{"formula": "RuAl", "sg": "Pm-3m, No. 221", "case": "adsorbed O* on the (110) facet, unreconstructed vicinal (5 4 -1) surface, steps along [1-11], 10.9 Å terraces, one O per 10.3 Å of step, O at the step bonded to 1 step-edge Al and 1 step-edge Ru", "xc": "DFT-PBEsol", "remark": "not checked against measurements", "ΔE vs. lowest-energy terrace site [eV]": -0.04}